With DFT-HSE06, we obtain for BiVLu2O8 in #82 (remark: doubtful: the cell and its end members may not have kept one structure) an energy relative to the composition-weighted average of LuVO4 and LuBiO4 in their I41/a forms of 22.71 meV/atom.